Simulation summary

methylated amorphous SiO2 with 2.8 Si-CH3/nm² and 1.4 OH/nm² (model of SiOCH), reaction O-H* + AlH3(NMe3) → O-AlH2(NMe3)* + H2 (AlH3(NMe3) = trihydrido(trimethylamine)aluminium), cell footprint 1.45 nm², gas pressure set to 10 Pa by transition-state theory on HSE06-D3(BJ)//r²SCAN+rVV10 (remark: not checked against measurements; one patch of a glass that a learned potential made; the slab may have a lower form) → base-10 logarithm of the product desorption rate constant in s⁻¹ at 250 °C 13.0